At the r2SCAN+rVV10 level, the etch step (*O)3Si(CH3) + H2O(g) → (*O)2Si(CH3)(OH) + *OH (H2O breaking the Si-O back bond) on amorphous SiO₂ surface bearing 4.1 Si-CH₃ groups per square nanometer (at the Si that starts bonded to O at 1.61, O at 1.64, O at 1.66 and C at 1.84 Å, whose 1.66 Å bond breaks, 1.45 nm² cell) (remark: one patch of a glass that a learned potential made; one site of one small amorphous model) shows a Si-O distance at the transition state (a bond that the reaction forms) of 1.87 Å, a O-H distance at the transition state (a bond that the reaction forms) of 1.20 Å, an oxygen–hydrogen separation in the transition state for the bond that breaks of 1.18 Å, a silicon–oxygen separation in the transition state for the bond that breaks of 2.07 Å and a ν_imag(TS) (lower bound) of 660 cm-1. At the HSE06 level, a hydrogen interstitial (Hᵢ) in diamond cubic silicon [Fd-3m] (net spin 0 μB at charge +1 and 1 μB at charge 0) (remark: one charge is never the lowest (negative U); such values missed their lab check) shows a PL FWHM (0 K, electron capture, initial charge +1) of 0.09 eV and a full width at half maximum of the emission band at 0 K for hole capture at charge 0 of 0.09 eV. According to optB88-vdW//r2SCAN+rVV10, the reaction [C5H9O2]* + Hf(NMe2)4 → NMe2* + [C5H9O2]Hf(NMe2)3* (Hf(NMe2)4 = tetrakis(dimethylamido)hafnium) at a full inhibitor layer of pivalic acid (bound by tBuCOOH + OH* → C5H9O2* + H2O; 3.3 per nm²), less one molecule per cell, on OH-terminated amorphous HfO₂ (6.7 OH nm⁻²) (1.19 nm² cell) (remark: not checked against measurements; from a constrained structure, not a true saddle; one patch of a glass that a learned potential made) has an ETS relative to the separated reactants of -0.52 eV and an Ea from the adsorbed state of 0.83 eV. At the r²SCAN level, an O atom (bonded to 4 In; 2.92 Å from the defect) at an O vacancy holding two H (charge +2; as one H on metal and a hydroxyl; the missing O was bonded to 2 In and 1 Ga; nearest metals Ga at 1.8 Å, In at 2.3 Å, In at 2.4 Å, Ga at 3.2 Å and In at 3.4 Å) in amorphous InGaZnO4 of low density (5.24 g/cm³) (remark: such values missed their lab check; a learned potential made the glass) shows a C_Q(¹⁷O) of 3.42 MHz and a η (EFG) of 0.71. At the r2SCAN+rVV10 level, one CO molecule in hydrogenated amorphous silicon carbide (SiC:H) with 42% H (modelled as Si40C44H60) (at one cell's bottleneck, centred 1.62 Å from the nearest atom of the undisturbed glass, closest contact O to H 2.02 Å, at the transition state) (remark: the glass is a bond-switching model; for the intact gas, which may also react with the glass) shows a rigid-host harmonic ω_max of the guest of 2110 cm-1, a harmonic wavenumber ν̃ of the 2nd highest guest mode in a rigid glass matrix of 290 cm-1, a 3rd largest harmonic wavenumber of the guest species with the host immobilized of 270 cm-1, a 4th highest harmonic eigenfrequency of the guest with the glass immobilised of 200 cm-1 and a 5th highest harmonic eigenfrequency of the guest with the glass immobilised of 160 cm-1. At the r²SCAN level, tetragonal P42/nmc HfO₂ with Nd substituting 6.25% of the cation sites and charge-compensating vacancies on 1.56% of the O sites (clamped to the polar phase's (111) plane at -2% biaxial strain, in its own lowest orientation, one quasi-random Hf30Nd2O63 cell) (remark: not checked against measurements; the tetragonal cell is distorted, and is tetragonal only on average; 4f levels left out) shows a calculated VBM–CBM gap (counting any defect levels) of 4.87 eV. According to rev-vdW-DF2, Si in place of one Rh atom 4.3 Å below the Al/Rh-terminated RhAl(110) surface has a Si height above the topmost atoms of the clean surface of -4.11 Å, a shift of Si from its lattice site of 0.22 Å, a nearest-neighbor Si–Al distance of 2.61 Å, a nearest-neighbor Si–Rh distance of 2.72 Å, a Bader charge of the silicon atom of -0.81 e and a maximum host-atom displacement of 0.18 Å. According to r²SCAN, an O atom (bonded to 3 In and 1 Zn; 2.73 Å from the defect) at interstitial H (charge -1; as H on metal; nearest metals In at 1.9 Å, In at 2.0 Å, Zn at 3.1 Å, Zn at 3.2 Å and In at 3.3 Å) in In-Ga-Zn oxide (amorphous, 2:1:2 metal atomic ratio) (remark: such values missed their lab check; a learned potential made the glass; the structure isn't a minimum in HSE06; usually not the lowest form at this charge) has a C_Q(¹⁷O) of 3.40 MHz and a η (EFG) of 0.30.